1. CaInLaGa in F-43m: r²SCAN λe-ph 0.721, electronic mean free path ℓ at room temperature 3.814 nm
2. Ca3Ga3Ge2SbO14 in P321, No. 150: r²SCAN electron effective mass m* 0.40 m₀